Computed values

With r²SCAN+rVV10, we obtain for a free-standing (100) film of 8 cation layers cut from non-polar orthorhombic (Pbcn) HfO2 (indexed on a 4.9 × 5.7 × 5.2 Å cell, bare) (remark: not checked against measurements) a mean nearest-neighbor cation–anion distance in cation layer 1 from the surface (two-face average) of 2.010 Å, a mean nearest-neighbor cation–anion distance in cation layer 2 from the surface (two-face average) of 2.081 Å, a mean nearest-neighbor cation–anion distance in cation layer 3 from the surface (two-face average) of 2.082 Å and a mean nearest-neighbor cation–anion distance in cation layer 4 from the surface (two-face average) of 2.082 Å. Calculations on a t-ZrO₂ (100) slab in vacuum (P42/nmc, 8 cation layers) (top and bottom surfaces each with 1 NH₃ added per 37 Å², Miller indices of the 3.6 × 3.6 × 5.2 Å cell) with r²SCAN+rVV10 (remark: not checked against measurements; it may have no barrier to the lower form; sensitive to the arrangement of H; only metastable) yield an average bond length in cation layer 1 from the surface with the higher vacuum level of 2.104 Å, an average bond length in cation layer 2 from the surface with the higher vacuum level of 2.136 Å, an average bond length in cation layer 3 from the surface with the higher vacuum level of 2.182 Å, an average bond length in cation layer 4 from the surface with the higher vacuum level of 2.159 Å, an average bond length in cation layer 5 from the surface with the higher vacuum level of 2.166 Å and an average bond length in cation layer 6 from the surface with the higher vacuum level of 2.148 Å. With r²SCAN+rVV10, we obtain for a free-standing (111) film of 5 cation layers cut from polar orthorhombic (Pca21) Hf0.5Zr0.5O2 (polar axis c, Hf and Zr in alternate planes, with 1 × (3 O replaced by 2 N) on each face per 45 Å² cell) (remark: not checked against measurements) a layer-averaged bond length for cation layer 1 (layer 1 at the positive polar face) of 2.090 Å, a layer-averaged bond length for cation layer 2 (layer 1 at the positive polar face) of 2.153 Å, a layer-averaged bond length for cation layer 3 (layer 1 at the positive polar face) of 2.125 Å, a layer-averaged bond length for cation layer 4 (layer 1 at the positive polar face) of 2.152 Å and a layer-averaged bond length for cation layer 5 (layer 1 at the positive polar face) of 2.119 Å.